Simulation summary

compound	system	functional	remark	result
cubic BAs	phosphorus-on-arsenic substitution, neutral defects at 1e20 cm⁻³	PBEsol (partly with r2SCAN force constants) + T-matrix and Boltzmann transport	the same calculation in r2SCAN missed its lab check	average phonon-defect scattering rate at 1.5 THz due to the mass difference only 0.081 ns⁻¹; average phonon-defect scattering rate at 2 THz due to the mass difference only 0.26 ns⁻¹; average phonon-defect scattering rate at 3 THz due to the mass difference only 1.4 ns⁻¹; average phonon-defect scattering rate at 4 THz due to the mass difference only 5.9 ns⁻¹; average phonon-defect scattering rate at 6 THz due to the mass difference only 40 ns⁻¹; average phonon-defect scattering rate at 8 THz due to the mass difference only 45 ns⁻¹
a-InGaZnO (In:Ga:Zn = 4:1:1)	O atom (bonded to 2 In and 2 Zn; 3.71 Å from the defect) at interstitial H (charge -1; as H on metal; nearest metals Zn at 1.8 Å, In at 1.8 Å, In at 2.8 Å, Ga at 2.9 Å and In at 3.0 Å)	r2SCAN	not checked against measurements; a learned potential made the glass; usually not the lowest form at this charge; without the cell's charged background, about 0.2 eV higher per unit of positive charge; with the core hole its sign may differ	initial-state O 1s core-level binding energy shift relative to the O average in the defect-free film -0.27 eV; defect-induced initial-state shift in the O 1s binding energy of the same atom -0.19 eV
the reaction SiClCH3* → SiCH3* + Cl* on Ni-terminated δ-Ni2Si(100) (axes b < a < c)	-	r2SCAN+rVV10//rev-vdW-DF2	the same calculation in rev-vdW-DF2 missed its lab check	E_TS − E_IS, with the adsorbed reactant as initial state 0.09 eV
amorphous SiO2 with 4.1 OH per nm²	reaction C2H2N3* + H* → triazole at a full inhibitor layer of 1,2,4-triazole (bound by triazole + OH* → C2H2N3* + H2O; 3.4 per nm²), 1.45 nm² cell	transition-state theory on HSE06-D3(BJ)//r2SCAN+rVV10	r2SCAN+rVV10 missed its lab check on layers' densities and losses; a lower path may exist; one patch of a glass that a learned potential made; the products lie above the transition state; the slab has a lower form	Arrhenius parameter E_a for the forward rate constant at 250 °C 0.97 eV; log10 k_fwd (k_fwd in s⁻¹) at 250 °C 3.2